DFT results

formula & symmetry & case & theory & remark & result \\
\hline
Sc₃RhC₄ & C2/m, no. 12 & r2SCAN-optimized geometry with lattice parameters c < a < b & HSE06 + Boltzmann transport with a constant mean free path & not checked against measurements & orbital magnetoresistance with the field perpendicular to the current (three-axis average, field × mean free path = 100 T nm) 3.2 %; orbital magnetoresistance with the field perpendicular to the current (three-axis average, field × mean free path = 1000 T nm) 67 %; three-axis-averaged longitudinal orbital magnetoresistance at Bλ = 100 T·nm 1.1 %; three-axis-averaged longitudinal orbital magnetoresistance at Bλ = 1000 T·nm 18 % \\
gas-phase dissociative ionization e⁻ + AlCl3(NMe3) → AlCl2(NMe3) + Cl⁺ + 2 e⁻ & - & - & ωB97M-V//ωB97X-D3(BJ) & not checked against measurements & thermochemical onset at 0 K 18.52 eV \\
gaseous SnCl2(NH2)2 & - & name: diamidodichlorotin & binary-encounter-Bethe (BEB) theory on Hartree-Fock orbitals with an ωB97M-V threshold & not checked against measurements & total ionisation cross section σ_ion for 12 eV electrons 0.200 Å²; total ionisation cross section σ_ion for 15 eV electrons 1.62 Å²; total ionisation cross section σ_ion for 20 eV electrons 4.92 Å²; total ionisation cross section σ_ion for 30 eV electrons 9.54 Å²; total ionisation cross section σ_ion for 50 eV electrons 13.4 Å²; total ionisation cross section σ_ion for 70 eV electrons 14.1 Å² \\
I-transfer step from adsorbed CH₃CH₂I to the Mo(110) surface, CH₃CH₂I* → C₂H₅* + I* & - & - & optB88-vdW//rev-vdW-DF2 & the same calculation in rev-vdW-DF2 missed its lab check & intrinsic activation energy of the surface step, from the adsorbed reactant 0.26 eV; E_TS − E(gas-phase reactant) -1.15 eV \\
t-Hf₀.₅Zr₀.₅O₂ (110) slab in vacuum (P42/nmc, 6 cation layers) & - & indexing cell: 3.6 × 3.6 × 5.2 Å, cation order: alternating Hf/Zr planes, HCl coverage: 2 per 26 Å² cell on each face & HSE06 on r2SCAN+rVV10 geometries & this method missed its lab check; it may have no barrier to the lower form; sensitive to the arrangement of H; only metastable; the k-mesh can miss a band edge & ionization energy from the bulk VBM averaged over both surfaces 9.62 eV \\
amorphous InGaZnO₄ generated with a cooling rate of 3 K/ps & - & Ga atom (bonded to 4 O; 2.75 Å from the defect) at interstitial H (charge -1; as H on metal; nearest metals Zn at 1.8 Å, In at 2.0 Å, In at 2.4 Å, Ga at 2.7 Å and Ga at 2.7 Å) & LAK on r2SCAN geometries & such values missed their lab check; a learned potential made the glass; usually not the lowest form at this charge & gallium-71 quadrupolar coupling C_Q 19.0 MHz \\
zinc-blende SiGe & F-43m & N on Si's site, an ordered alloy, net spin 1 μB at charge 0 and 0 μB at charge -1, in a metastable form at charge -1 & r²SCAN & the same atoms are lower as another defect; such energies were too low in their lab check & classical (Franck-Condon) emission energy for radiative electron capture at charge 0 0.15 eV; vertical optical ionization energy, electron to the conduction band, initial charge state -1 0.22 eV; vertical photoluminescence energy for hole capture at charge -1 0.56 eV; vertical photoionization energy for hole emission from charge state 0 0.62 eV \\
In₂O₃(111) (bixbyite phase, hydroxylated, 3.4 μ-OH/nm²) + 0.6 adsorbed HCl/nm² & - & 1.78 nm^2 surface supercell & r2SCAN+rVV10 & a rebuilt layer, which a real surface needn't reach & average Bader charge on added H atoms coordinated to 1 O 0.65 e; average H–O bond length of added H bonded to 1 O 1.027 Å \\
bare Mo(110) versus amorphous Si3N4 with 4.3 NH2 and 4.3 NH per nm² & - & initial uptake of MoO2Br2 after the inhibitor bis(dimethylamino)dimethylsilane (100 Pa; a full layer wherever it stays), precursor at 10 Pa & transition-state theory on rev-vdW-DF2//r2SCAN+rVV10 (no better than guessing on published processes) & this method missed its lab check on sticking probabilities; first steps on ideal surfaces, not a film's selectivity; one patch of a glass that a learned potential made; the slab has a lower form; this approach missed its lab check on selectivity; uptake on Mo(110) is rough & log10 of the ratio of the uptake rate on Mo(110) to that on Si₃N₄ at 250 °C 0.0; log10 of the ratio of the uptake rate on Mo(110) to that on Si₃N₄ at 400 °C 0.0; log10 of the ratio of the uptake rate on Mo(110) to that on Si₃N₄ at 550 °C -0.1 \\
fluorite-type CoSi2 & Fm-3m & Nb on Co's site & GGA-PBEsol & not checked against measurements & hydrostatic strain-induced shift in formation energy at ΔV/V = -1.5% 228 meV; hydrostatic strain-induced shift in formation energy at ΔV/V = +1.5% -222 meV; ΔE_f at -2% biaxial strain in the (001) plane, lowest-energy defect orientation -25 meV; ΔE_f at +2% biaxial strain in the (001) plane, lowest-energy defect orientation -726 meV; change in defect formation energy at -1% strain under uniaxial stress along [100], most favorable orientation -127 meV; change in defect formation energy at +1% strain under uniaxial stress along [100], most favorable orientation -115 meV \\
α-Si3N4 & P31c & interstitial As & r²SCAN & the spin is unsure; a lower state may be missing & number of unpaired spins in charge state +3 0.0; number of unpaired spins in charge state +2 1; number of unpaired spins in charge state +1 0.0; number of unpaired spins in charge state 0 1; number of unpaired spins in charge state -1 0.0; number of unpaired spins in charge state -2 1 \\
the gas-phase reaction Al(CH3CH(CH3)O)(N(CH3)2)2 → AlH(N(CH3)2)2 + CH3C(CH3)O & - & - & RPBE//PBE0-D3(BJ) & the same calculation in ωB97M-V missed its lab check on main-group barriers & enthalpy barrier at 298 K for one step 135.1 kJ/mol \\
parallel-stacked bilayer MoSe₂ in AbA BcB registry & - & compressed along the stacking direction at 8 GPa, stacking written bottom first, anions in caps & optB86b-vdW & not checked against measurements & electrostatic potential of the top vacuum region relative to the bottom one -123.7 mV; frequency of the shearing vibration between rigid layers 34.1 1/cm; interlayer breathing mode of rigid layers 59.4 1/cm; valence band splitting at the K point (top two bands) 147 meV; site-averaged interlayer electrostatic potential difference φ_upper − φ_lower -117.3 mV \\
noncrystalline SiO₂ with a surface Si-CH₃ concentration of 4.1 per nm² & - & reaction BuSH → SBu* + H* (by S-H scission, opening one of the surface's Si-O bonds; BuSH = butanethiol), simulation cell cross-section 1.45 nm² & HSE06-D3(BJ)//r2SCAN+rVV10 & not checked against measurements; may include the release of crowding strain; one patch of a glass that a learned potential made; the slab may have a lower form & final-state energy with products adsorbed, relative to reactants at infinite separation -0.38 eV \\
Rh(211) surface reaction step RhCl(PF₃)₂(s) + BH₂(s) → Rh(PF₃)₂(s) + BH₂Cl(s), with (s) denoting an adsorbed surface species & - & - & RPBE//rev-vdW-DF2 & this method puts whole depositions too far uphill; a bond is so stretched that an adsorbate may be little more than its pieces & reaction energy E_rxn, non-interacting separate adsorbates -0.05 eV \\
(42̄1) symmetric tilt boundary in a Σ21 [112̄] bicrystal of fcc Au & - & - & RPBE & the same calculation in r2SCAN missed its lab check & σ_GB (grain boundary energy) 0.296 J m⁻² \\